{"formula": "aqueous cleavage of the Si-Si bond of SiF-Si under the dimer of a nine-atom cage cut from Si(100) and capped with H (a cluster model of silicon) by HF", "case": "1 M etchant, 3 more waters treated explicitly, associative channel, distinct from the lowest-lying path found", "xc": "ωB97M-V/C-PCM//B3LYP-D4", "remark": "this method missed its lab check; the vibrations don't confirm a saddle", "Gibbs energy barrier at 25 °C (largest rise from the reactants or any minimum reached first) [kJ/mol]": 99.0}
{"formula": "oxidation of the Ga–As bond in Ga(OH)2(H2O)-AsH2 (a cluster model of GaAs) by aqueous H2O2 in the presence of H3O⁺", "case": "+3 explicit H2O, [preassociated etchant] = 1 M, stepwise oxidation", "xc": "PBE0-D3(BJ)/SMD//B3LYP-D4", "remark": "this method missed its lab check; B3LYP-D4 and ωB97M-V disagree, so the saddle may be misplaced; the metal has fewer neighbors than in many solids, so may react far more easily than its film; the metal may hold too few waters; ωB97M-V's barriers on metals are below measured ones", "Gibbs energy barrier at 25 °C (largest rise from the reactants or any minimum reached first) [kJ/mol]": 97.0, "log10 of the Eyring rate per bond in s⁻¹ (25 °C, 1 mol/L of preassociated etchant)": -4.2}
{"formula": "the aqueous cleavage of the Si-O bond of Si(CH3)(OH)2-OH (a cluster model of a low-k organosilicate) by HF2⁻", "case": "3 further explicit waters, etchant at 1 mol/L, associative path", "xc": "DLPNO-CCSD(T)/CBS//B3LYP-D4 plus ωB97M-V/SMD solvation", "remark": "this method missed its lab check", "Gibbs energy barrier at 25 °C (largest rise from the reactants or any minimum reached first) [kJ/mol]": 71.5, "log10 of the Eyring rate per bond in s⁻¹ (25 °C, 1 mol/L of etchant)": 0.3}
{"formula": "aqueous oxidation of the Si-Sb bond of SiH2(OH)-SbH2 (a cluster model of antimony-doped silicon) by H2O2", "case": "+3 explicit H2O, 1 M etchant, 1-step oxidation, alternative to the lowest route found", "xc": "PBE0-D3(BJ)/SMD//B3LYP-D4", "remark": "this method missed its lab check", "Gibbs energy barrier at 25 °C (largest rise from the reactants or any minimum reached first) [kJ/mol]": 82.6}
{"formula": "Si–C bond-breaking reaction of Si(CH2SiH3)2(OH)-CH2SiH3 (a cluster modeling SiC or SiCO) with F⁻ in water", "case": "associative attack at 1 molar etchant, with 3 more water molecules included explicitly", "xc": "r2SCAN-D4/SMD//B3LYP-D4", "remark": "this method missed its lab check", "Gibbs energy barrier at 25 °C (largest rise from the reactants or any minimum reached first) [kJ/mol]": 138.6, "log10 of the Eyring rate per bond in s⁻¹ (25 °C, 1 mol/L of etchant)": -11.5}
{"formula": "aqueous-phase silicon–nitrogen bond hydrolysis assisted by H3PO4 in silicon nitride modeled as the Si(NH2)2F-NH2 cluster", "case": "1 M etchant, 3 more waters treated explicitly, associative channel, distinct from the lowest-lying path found", "xc": "LC-ωPBE-D3(BJ)/SMD//B3LYP-D4", "remark": "this method missed its lab check; ωB97M-V's Si-N barriers are far below those from measured etch rates", "Gibbs energy barrier at 25 °C (largest rise from the reactants or any minimum reached first) [kJ/mol]": 108.0}
{"formula": "the aqueous cleavage of the Si-Si bond of SiF-Si at a corner of a ten-atom cage cut from silicon and capped with H, as on a (111) face (a cluster model of silicon) by OH⁻", "case": "3 further explicit waters, etchant at 1 mol/L, associative path", "xc": "ωB97M-V/SMD//B3LYP-D4", "remark": "this method missed its lab check", "Gibbs energy barrier at 25 °C (largest rise from the reactants or any minimum reached first) [kJ/mol]": 49.0, "log10 of the Eyring rate per bond in s⁻¹ (25 °C, 1 mol/L of etchant)": 4.2, "log10 of the second-order Eyring rate constant per bond in L mol⁻¹ s⁻¹ (25 °C, dilute limit)": 4.2}
{"formula": "the aqueous cleavage of the P-O bond of PO(OH)2-OPO(OH)2 (a cluster model of phosphosilicate glass) by water (helped by H3PO4)", "case": "3 further explicit waters, etchant at 1 mol/L, direct path with no adduct", "xc": "ωB97M-V/SMD//B3LYP-D4", "remark": "this method missed its lab check", "Gibbs energy barrier at 25 °C (largest rise from the reactants or any minimum reached first) [kJ/mol]": 114.3, "log10 of the Eyring rate per bond in s⁻¹ (25 °C, 1 mol/L of etchant)": -7.2, "log10 of the second-order Eyring rate constant per bond in L mol⁻¹ s⁻¹ (25 °C, dilute limit)": -0.7}